{"formula": "TiMo", "sg": "Imma, no. 74", "xc": "DFT-PBEsol", "volume per atom [Å³ per atom]": 15.5}
{"formula": "Ag9Au", "sg": "P4/mmm", "xc": "DFT-r2SCAN", "volume per atom [Å³ per atom]": 17.3}